Simulation summary

With r2SCAN meta-GGA, we obtain for Sc3Hf3FeBi2 (P-62m) a theoretical band-gap energy of 0.00 eV. Calculations on CsMn(HSO4)(SO4)·2H2O (P1) with r²SCAN+U yield a cell volume per atom of 12.3 Å^3/atom. With r²SCAN shifted to the HSE06 gap, we obtain for Ba2RuO2Se2 (C2/m) a static refractive index n(0) of 2.63, an ε_∞ of 6.93, a refractive index at 589 nm of 3.14, a double refraction at long wavelengths of 0.457, a birefringence Δn at 589 nm of 0.864 and a direct absorption edge (α = 1 μm⁻¹) of 2.01 eV. With r2SCAN meta-GGA, we obtain for La5Pt2As (I4/mcm) an interband part of Im ε(ω) at a photon energy of 0.5 eV of 90, an interband part of Im ε(ω) at a photon energy of 0.75 eV of 56, an interband part of Im ε(ω) at a photon energy of 1 eV of 42, an interband part of Im ε(ω) at a photon energy of 1.25 eV of 31, an interband part of Im ε(ω) at a photon energy of 1.5 eV of 21 and an interband part of Im ε(ω) at a photon energy of 2 eV of 12. Calculations on BaAl2GeS6 (P1) with r2SCAN meta-GGA yield an electron band mass of 1.70 m₀. Calculations on Sr3Ag9Zn2 (Immm) with r2SCAN meta-GGA yield an average volume of strontium atoms by Bader partitioning of 19.7 Å³, an average volume of silver atoms by Bader partitioning of 24.1 Å³ and an average volume of zinc atoms by Bader partitioning of 18.3 Å³. Calculations on RbBa2MnCl8 (P-1) with HSE06 hybrid DFT yield a maximum absolute local magnetic moment on Mn (atomic-sphere integration) of 3.75 Bohr magnetons. Calculations on La2Pd3Si (Pmm2) with r2SCAN meta-GGA yield a Bader partial charge averaged over La sites of 1.59 e, a Bader partial charge averaged over Pd sites of -0.98 e and a Bader partial charge averaged over Si sites of -0.23 e. With r2SCAN meta-GGA, we obtain for V2Pt9Ga (P4/mmm) an elastic shear modulus of 96.0 GPa, a Young's modulus of 255 GPa, a Poisson's ratio of 0.33, a mass density of 18 g/cc, an incompressibility K of 249 GPa and a universal anisotropy of 0.17. With r2SCAN meta-GGA, we obtain for ScGaGe2 (I4/mmm) a R(450 nm) of 73 %, a R(550 nm) of 69 %, a R(633 nm) of 69 % and a R(650 nm) of 69 %. With r²SCAN+rVV10 shifted to the HSE06 gap, we obtain for BiIBr4 (C2/c) a static refractive index n(0) of 2.24, an ε_∞ of 5.01, a refractive index at 589 nm of 2.40, a double refraction at long wavelengths of 0.505, a birefringence Δn at 589 nm of 0.640 and an Abbe no. of 9.5. With r2SCAN meta-GGA, we obtain for LiHoO2 (P21/c) a ΔE(VB1–VB2) of 0.00 eV. Calculations on AgMoCl4 (C2/c) with r²SCAN+U+rVV10 yield a net magnetic moment μ of 0.00 μB/atom. Calculations on NiRh2Cu (P4mm) with r2SCAN meta-GGA yield a real permittivity ε′ at 633 nm of -23 and a dielectric loss factor ε″ at 633 nm wavelength of 26. Calculations on Zr4GaP (P4/mcc) with r2SCAN meta-GGA yield a Ga quadrupolar coupling magnitude of 25.6 MHz, a highest Ga NQR frequency of 12.8 MHz, a phosphorus electric field gradient (V_zz) of 7.81 ×10²¹ V/m² and an EFG asymmetry parameter η at the P site of 0.00. Calculations on TlSbO2 (C2/c) with r²SCAN+rVV10 yield an electron band mass of 0.37 m₀. Calculations on Li5S2Cl (P21/c) with HSE06 hybrid DFT yield a theoretical band-gap energy of 4.76 eV. With r2SCAN meta-GGA, we obtain for KMn5S8 (P-1) a shortest Mn–S bond length of 2.31 Å and a shortest K–S bond length of 3.22 Å. With r²SCAN+U, we obtain for Li3CrO4 (lithium chromate(V)) (P212121) a Cr 3d PDOS per atom integrated over occupied states of 3.9, a centroid of the occupied Cr 3d PDOS (E_VBM = 0) of -5.01 eV, an O 2p PDOS per atom integrated over occupied states of 5.0 and a centroid of the occupied O 2p PDOS (E_VBM = 0) of -3.98 eV. With r2SCAN meta-GGA, we obtain for CrFeRuGe (F-43m) a cell volume per atom of 12.5 Å^3/atom. With r²SCAN+rVV10, we obtain for Nb2S9 (P-1) a Nb 4d PDOS per atom integrated over occupied states of 4.0, a centroid of the occupied Nb 4d PDOS (E_VBM = 0) of -3.23 eV, a S 3p PDOS per atom integrated over occupied states of 4.2 and a centroid of the occupied S 3p PDOS (E_VBM = 0) of -3.90 eV. With r2SCAN meta-GGA, we obtain for Sm3ReO7 (Amm2) an elastic shear modulus of 67.3 GPa, a Young's modulus of 173 GPa, a Poisson's ratio of 0.28, a mass density of 8.25 g/cc, an incompressibility K of 121 GPa and a universal anisotropy of 0.67. With r2SCAN meta-GGA, we obtain for BaPt2ZnIn (I-4m2) a R(450 nm) of 46 %, a R(550 nm) of 43 %, a R(633 nm) of 54 % and a R(650 nm) of 56 %. With r2SCAN meta-GGA, we obtain for Ba5B4TeO14 (P4/mnc) a boron electric field gradient (V_zz) of 2.63 ×10²¹ V/m², an EFG asymmetry parameter η at the B site of 0.56, a B quadrupolar coupling magnitude of 2.58 MHz, a highest B NQR frequency of 1.35 MHz, a tellurium electric field gradient (V_zz) of -26.4 ×10²¹ V/m² and an EFG asymmetry parameter η at the Te site of 0.00.